Computed values

## CuIrTi in P6_3/mmc, no. 194
r²SCAN results
volume: 13.6 Å³/atom

## BiCo2O6 in P-31m
the RPA on formation and cohesion (on r²SCAN's orbitals) results
remark: from ferromagnetic hcp Co
formation energy by the RPA: -0.99 eV per atom